Computed values

| crystal | system | functional | remark | result |
|---|---|---|---|---|
| amorphous InGaZnO4 of low density (5.24 g/cm³) | O atom (bonded to 2 In, 1 Ga and 1 Zn; 2.96 Å from the defect) at interstitial H (charge -1; as H on metal; nearest metals Zn at 1.7 Å, Zn at 1.8 Å, Zn at 2.9 Å, In at 3.0 Å and Ga at 3.6 Å) | r2SCAN | such values missed their lab check; a learned potential made the glass; usually not the lowest form at this charge; includes a lasting rearrangement of the glass; the sign means little, as η is near 1 | ¹⁷O quadrupole coupling C_Q (eQV_zz/h) -2.21 MHz; quadrupolar asymmetry 0.98 |
| a-In-Zn-O (cation ratio In:Zn = 1:3) | O atom (bonded to 1 In and 3 Zn; 3.75 Å from the defect) at interstitial H (charge +1; as a hydroxyl; nearest metals Zn at 2.3 Å, In at 2.7 Å, Zn at 2.7 Å, Zn at 2.8 Å and In at 2.8 Å) | r2SCAN | such values missed their lab check; a learned potential made the glass | ¹⁷O quadrupole coupling C_Q (eQV_zz/h) 2.03 MHz; quadrupolar asymmetry 0.61 |
| a-Ga-Zn-O (cation ratio Ga:Zn = 1:2) | O atom (bonded to 2 Ga and 1 Zn at 1.83 to 1.97 Å), sample 2, generated by quenching, no defect introduced | r2SCAN | such values missed their lab check; a learned potential made the glass | ¹⁷O quadrupole coupling C_Q (eQV_zz/h) 3.94 MHz; quadrupolar asymmetry 0.66 |
| Ga2O3 in the amorphous phase | O atom (bonded to 3 Ga; 3.14 Å from the defect) at an O vacancy (charge 0; the missing O was bonded to 3 Ga; nearest metals Ga at 1.5 Å, Ga at 1.7 Å, Ga at 2.2 Å, Ga at 3.3 Å and Ga at 3.5 Å) | HSE06 on r²SCAN geometries | such values missed their lab check; a learned potential made the glass | ¹⁷O quadrupole coupling C_Q (eQV_zz/h) 6.12 MHz |
| amorphous In-Ga-Zn oxide (In:Ga:Zn = 1:1:2) | O atom (bonded to 1 Ga and 3 Zn at 1.87 to 2.18 Å), defect-free, quenched sample 4 | r²SCAN with semicore states | such values missed their lab check; a learned potential made the glass; the sign means little, as η is near 1 | ¹⁷O quadrupole coupling C_Q (eQV_zz/h) 3.58 MHz |